First-principles data

Sb<sub>4</sub>O<sub>4</sub>SeTe in C2/m, monoclinic was studied in MACE-MPA-0 (machine-learned potential), where its formation energy equals -0.9 eV/atom.

Within DFT-PBE, MgAl<sub>2</sub>N<sub>2</sub>F<sub>2</sub> in F-43m, cubic is found to have a formation energy of -1.7 eV/atom.